First-principles data

Calculations on F2 on the bare molybdenum (110) surface (coverage 0.89 per nm², reacted: split into 2 × F (on Mo), 1 F-F bond opened) with rev-vdW-DF2 yield a shortest bond from adsorbate F to surface Mo of 2.13 Å.